Within DD-r2SCANH with spin-orbit coupling, HgLiRbTe₂ (space group I4̄m2, #119) is found to have an Eg^dir − Eg (DD-r2SCANH) of 0.00 eV. SnOs (space group P2₁3, #198) was studied in DFT (r2SCAN), where its a-axis lattice thermal conductivity at 300 K (r2SCAN, phonon BTE) equals 3.41 W/m-K, its phonon thermal conductivity along b at 300 K from r²SCAN Boltzmann transport calculations equals 3.41 W/m-K, its phonon thermal conductivity along the c axis at 300 K from r2SCAN Boltzmann transport calculations equals 3.41 W/m-K, its r2SCAN BTE mean free path Λ50 at 50% thermal conductivity accumulation at 300 K equals 21.8 nm, its directionally averaged lattice thermal conductivity κl at 300 K for a monoisotopic composition (Peierls–Boltzmann equation, r2SCAN) equals 3.43 W/m-K and its r2SCAN BTE 4ph share of heat-carrying phonon scattering at T = 300 K equals 5.0 %.